## Al₇P₆Sb [Cm, No. 8], uniaxially strained by +1.5% along [010], zero transverse strain
r²SCAN results
mean nearest-neighbor separation: 2.393 Å
minimum first-shell distance around P: 2.361 Å
distance from phosphorus to the furthest atom in its first coordination sphere: 2.411 Å